DFT results

According to r²SCAN on HSE06 geometries, the fluorine–gallium complex (F_O–Ga_Zr) in monoclinic zirconia (P21/c) (charge +1, spin 1/2, on the O site with 3 Zr at a mean 2.09 Å, about C1 symmetry, nucleus: O with 1 Ga at 2.12 Å and 2 Zr at 2.30 to 2.33 Å, with the most spin) (remark: a lower, rearranged state exists; in a test radical the isotropic part was over 25% off the all-electron value) has a ¹⁷O A_iso of -96.8 MHz and an electron–nuclear dipolar coupling constant T for ¹⁷O (A∥ = A_iso + 2T) of -119 MHz.

At the HSE06 level, the tungsten–oxygen complex (W_Hf–O_i) in HZO (HfZrO4) (Pc) (polar orthorhombic phase, Hf and Zr in alternate (001) planes, charge -1, spin 1/2, about C1 symmetry, nucleus: O with 1 W at 2.10 Å, 2 Zr at 2.22 to 2.38 Å and 1 Hf at 2.31 Å, 2.1 Å from the atom with the most spin) shows a ¹⁷O A_iso of 0.58 MHz, an electron–nuclear dipolar coupling constant T for ¹⁷O (A∥ = A_iso + 2T) of -5.28 MHz, a spin-up minus spin-down electron count in the atom's Voronoi cell of 0.044 electrons and an atomic p spin population ρ_p (PAW sphere) of 0.012 electrons.

At the PBEsol on HSE06 geometries level, La on Al's site next to Zr on Al's site in α-Al2O3 (R-3c) (charge +2, spin 1/2, about C1 symmetry, nucleus: O with 3 Al at 1.87 to 1.94 Å, 1 O at 2.09 Å and 1 La at 2.21 Å, 2.09 Å from the atom with the most spin) shows a ¹⁷O A_iso of -49.8 MHz, an electron–nuclear dipolar coupling constant T for ¹⁷O (A∥ = A_iso + 2T) of -52.5 MHz, a quadrupolar coupling constant χ of oxygen-17 of -3.98 MHz and a spin-up minus spin-down electron count in the atom's Voronoi cell of 0.315 electrons.

At the DD-PBE0 on HSE06 geometries level, S on O's site next to Si on Hf's site in monoclinic HfO2 (P21/c) (charge -1, spin 1/2, on the O site with 4 Hf at a mean 2.20 Å, about C1 symmetry, nucleus: O with 3 Hf at 2.04 to 2.18 Å, 4.84 Å from the atom with the most spin) (remark: this charge is never the stable one) shows a ¹⁷O A_iso of -10.5 MHz, an electron–nuclear dipolar coupling constant T for ¹⁷O (A∥ = A_iso + 2T) of -2.63 MHz, a quadrupolar coupling constant χ of oxygen-17 of 1.01 MHz and a spin-up minus spin-down electron count in the atom's Voronoi cell of 0.026 electrons.